Simulation summary

FePO4 (C222) by r²SCAN => density 1.69 g/cm³, cohesive energy 5.31 eV/atom [expt.: FePO4 (phase not stated): density = 3.04 g/cm³]
Sc2Mn3Fe (No. 63) by r²SCAN => volume 16.0 Å³/atom
FrGdV2O7 (No. 160) by r²SCAN => formation energy -2.88 eV/atom
cadmium oxalate (No. 141) by HSE06 => calculated band gap 6.38 eV
ordered GdMg0.5Hg0.5 (No. 225) by r²SCAN => calculated band gap 0.00 eV
thallium oxychloride (No. 59) by rev-vdW-DF2 => formation energy -0.78 eV/atom
beryllium silicate (No. 82) by HSE06 => formation energy -2.79 eV/atom [expt.: Be2SiO4 (phenakite, R-3): formation enthalpy = -2145.6 kJ/mol, or -3.1768 eV/atom (298.15 K)]
ordered Cs0.75Rb0.25Br (No. 221) by HSEsol => volume 45.3 Å³/atom